First-principles data

The reaction AsH3(g) + Cl* → AsH2* + HCl(g) (exchange with a surface group; the two bonds swap partners) at a surface Si atom on Cl-covered Si(001)-2×1 (2.36 nm² cell) was studied in HSE06-D3(BJ)//r2SCAN+rVV10 (remark: not checked against measurements; includes a rearrangement after desorption), where its overall ΔE‡ including the desorption step (greatest rise from any state to any that follows it) equals 1.02 eV.
the reaction SiH3SiH* → SiH3* + SiH* on Si/Ti-terminated C54-TiSi2(131) (axes a < b < c) was studied in rev-vdW-DF2 (remark: this method missed its lab check; an adsorbate has partly split), where its energy barrier for the surface reaction from the adsorbed initial state equals 0.08 eV.
Within PBE0-D3(BJ)//ωB97X-D3(BJ), the vapor-phase conversion of Ru(CH2CHCHCH2)(CO)2 into RuH(CH2CHCHCH2)(SiHCl2)(CO)2 via SiH2Cl2 oxidative addition (remark: the same calculation in ωB97M-V missed its lab check on transition metals' reaction enthalpies; a species has a lower, rearranged form; the path may end in a higher isomer of the product) is found to have an enthalpy change of the reaction at 298 K of -122.4 kJ/mol.
Within RPBE on r2SCAN geometries, slip by 1/2[1-11] on the (110) plane in cubic RhAl (Pm-3m, #221) (2% in-plane biaxial compression) (remark: not checked against measurements; the energy rises all the way to the end) is found to have an unstable stacking fault energy γ_usf with relaxation only normal to the slip plane of 1016 mJ/m².
Within transition-state theory on r2SCAN+rVV10, the reaction Cl* + H* → HCl(g) (recombinative desorption) at neighbouring atoms of two dimers in one row (Ge-Cl and Ge-H) on Si(001)-(2×1), bare except at the reaction site (lateral cell area of 2.36 nm²) (remark: this method missed its lab check on barriers; a state with two lone dangling bonds may have a lower, spin-polarized form; the products lie above the transition state) is found to have a decadic logarithm of the kinetic constant for passing over the barrier, k in s⁻¹, at 400 °C of 2.5, a decadic logarithm of the kinetic constant for passing over the barrier, k in s⁻¹, at 600 °C of 4.9, a decadic logarithm of the kinetic constant for passing over the barrier, k in s⁻¹, at 800 °C of 6.4 and a decadic logarithm of the kinetic constant for passing over the barrier, k in s⁻¹, at 1000 °C of 7.5.
rutile TiO2 with 2 Y for Ti and 1 O vacancy in 8 formula units (lowest arrangement found, (110) film clamped to the lattice of IrO2, space group Cm) was studied in r2SCAN+rVV10 (remark: not checked against measurements; the rutile cell is partly reconstructed; for one orientation of the dopants), where its energy of the strained cell relative to the stress-free cell equals 76.7 meV per formula unit, its average biaxial stress (+ tensile, − compressive) equals -2.7 GPa, its in-plane epitaxial strain applied through basal lattice constant a (positive for tension) equals -5.57 % and its in-plane strain imposed via lattice parameter c (positive = tensile) equals 0.77 %.
Within r2SCAN+rVV10, held-flat layered hexagonal GaN with O on the anion sublattice (6.25% of sites) and compensating vacancies on the cation sublattice (2.08% of sites) (unstrained Ga47N45O3 supercell) (remark: the same calculation in HSE06 missed its lab check) is found to have a computed energy band gap (counting any defect levels) of 1.97 eV.
the gas-phase dissociative ionization e⁻ + Pd(OAc) → Pd + OAc⁺ (rearranged) + 2 e⁻ was studied in r2SCAN-D4//ωB97X-D3(BJ) (remark: not checked against measurements), where its minimum energy thermochemically required for the reaction at 0 K equals 11.03 eV.